{"compound": "L12 AuCu3", "space_group": "Pm-3m", "system": "at 4 GPa", "method": "vdW-DF2", "remark": "doubtful", "average Fermi velocity [10⁵ m/s]": 9.185}
{"compound": "NaTl-type LiGa", "system": "(001) plane strained biaxially by -3%, remaining dimensions unchanged", "method": "vdW-DF2", "average Fermi velocity [10⁵ m/s]": 7.819, "strain-induced change in total energy [meV per atom]": 6.084, "average in-plane stress (tensile positive) [GPa]": -2.211}
{"compound": "AgCuPt", "space_group": "F-43m, #216", "method": "PBEsol", "remark": "doubtful", "average Fermi velocity [10⁵ m/s]": 3.685}
{"compound": "B11 TiAg", "method": "PBE+rVV10L", "remark": "doubtful", "average Fermi velocity [10⁵ m/s]": 2.609}
{"compound": "hcp Mg", "method": "AM05", "remark": "doubtful", "average Fermi velocity [10⁵ m/s]": 9.126}
{"compound": "TaGa3", "space_group": "I4/mmm", "system": "+2.4% biaxial strain in the (001) plane, other dimensions held", "method": "PBEsol+SOC", "remark": "doubtful", "average Fermi velocity [10⁵ m/s]": 3.450}
{"compound": "anti-CdI2-type Ta2C", "system": "(0001) plane strained biaxially by -3.6%, remaining dimensions unchanged", "method": "RPBE", "remark": "doubtful", "average Fermi velocity [10⁵ m/s]": 4.096}
{"compound": "L12 Ni3Ge", "system": "at 12 gigapascals", "method": "PBEsol", "average Fermi velocity [10⁵ m/s]": 1.702, "orientationally averaged unscreened plasma frequency [eV]": 1.867, "(ρλ)_avg over directions [10⁻¹⁶ Ω m²]": 24.29}
{"compound": "ε-TiH2", "space_group": "I4/mmm", "method": "revPBE", "remark": "doubtful", "average Fermi velocity [10⁵ m/s]": 2.435}
{"compound": "TaP", "space_group": "P63/mmc, #194", "method": "r²SCAN", "remark": "doubtful", "average Fermi velocity [10⁵ m/s]": 3.918}
{"compound": "TaMoCN", "space_group": "P3m1, #156", "method": "BLYP", "remark": "doubtful", "average Fermi velocity [10⁵ m/s]": 3.182}
{"compound": "B2 ZrRu", "space_group": "Pm-3m", "system": "-1.5% biaxial strain in the (001) plane", "method": "WC", "remark": "doubtful", "average Fermi velocity [10⁵ m/s]": 6.270}
{"compound": "Au2InSn", "space_group": "P-6m2, #187", "method": "PBEsol", "remark": "doubtful", "average Fermi velocity [10⁵ m/s]": 10.41, "c-axis unscreened plasma energy [eV]": 5.949}
{"compound": "3C-Ag", "system": "at 1.5 gigapascals", "experiment": "Ag (Fm-3m) at ambient pressure: plasma energy 9.1 eV (300 K, infrared Drude fit)", "method": "PBEsol", "average Fermi velocity [10⁵ m/s]": 14.17, "orientationally averaged unscreened plasma frequency [eV]": 9.260, "(ρλ)_avg over directions [10⁻¹⁶ Ω m²]": 8.273}
{"compound": "NiAgIr2", "space_group": "P4/mmm", "system": "on the lattice of NiAgCu2", "method": "PBEsol", "remark": "doubtful", "average Fermi velocity [10⁵ m/s]": 3.359}
{"compound": "AgCu2In", "space_group": "P-6m2", "method": "PBE", "remark": "doubtful", "average Fermi velocity [10⁵ m/s]": 9.774}
{"compound": "L12 Ni3Si", "method": "PBE", "average Fermi velocity [10⁵ m/s]": 1.618}
{"compound": "NiAl", "space_group": "R-3m", "method": "LDA", "remark": "doubtful", "average Fermi velocity [10⁵ m/s]": 4.308}
{"compound": "Al", "space_group": "Fm-3m, #225", "method": "RPBE", "remark": "doubtful", "average Fermi velocity [10⁵ m/s]": 14.54}
{"compound": "TaAgCo2", "space_group": "P4/mmm, #123", "system": "at the lattice parameters of TaRuCo2", "method": "LDA", "average Fermi velocity [10⁵ m/s]": 2.794, "maximum atom-resolved spin moment [μB]": 0.000}
{"compound": "ZnCu", "space_group": "Pmma, #51", "system": "at the lattice parameters of AlCu", "method": "PBEsol", "remark": "doubtful", "average Fermi velocity [10⁵ m/s]": 10.15}
{"compound": "L10 NiCu", "space_group": "P4/mmm", "method": "r²SCAN", "average Fermi velocity [10⁵ m/s]": 3.149}
{"compound": "NbRe2", "space_group": "P-3m1", "method": "r²SCAN", "remark": "doubtful", "average Fermi velocity [10⁵ m/s]": 6.451}
{"compound": "AuCu3-type YSn3", "space_group": "Pm-3m", "method": "r²SCAN", "average Fermi velocity [10⁵ m/s]": 7.651}